Simulation summary

## CoFe (space group P-6m2)
DFT (PBEsol) results
remark: doubtful: it relaxed to a cell whose proportions differ from the given one's by over 8%
density of states within about 0.4 eV of the Fermi level: 1.851 states/eV per atom
spin polarisation near the Fermi level: 4.82 %
largest spin moment on one atom: 0.140 μB
experiment: CoFe (Pm-3m): ordered moment = 2.9 μB (for Fe, ordered alloy, neutron diffraction and magnetometer)

## Ta2Cu (space group Fmmm)
r2SCAN meta-GGA results
density of states within about 0.4 eV of the Fermi level: 0.721 states/eV per atom

## Cr23C6 (space group Fm-3m), Ge substituting for Cr (12-fold site), 1 in 23
HSE03 results
density of states within about 0.4 eV of the Fermi level: 0.521 states/eV per atom

## PdAu5In2 (space group Pbam), neutral Au vacancy (site 2 of 3), 32-atom cell
HSE03 results
density of states within about 0.4 eV of the Fermi level: 0.298 states/eV per atom

## Ti3AuN2 (space group P63/mmc), neutral Au vacancy, 48-atom cell
r2SCAN+SOC results
density of states within about 0.4 eV of the Fermi level: 0.560 states/eV per atom

## TaNi7As2 (space group I4/mmm)
HSE06 hybrid DFT results
density of states within about 0.4 eV of the Fermi level: 0.527 states/eV per atom

## ordered LaFeGe0.5Si0.5 (space group P4mm, No. 99), Ga_Si, 1 in 4
r2SCAN+SOC results
density of states within about 0.4 eV of the Fermi level: 0.845 states/eV per atom

## Ga4NPAs2 (space group Pmm2, No. 25), Sb_P, 1 in 4
DFT (PBEsol) results
density of states within about 0.4 eV of the Fermi level: 0.048 states/eV per atom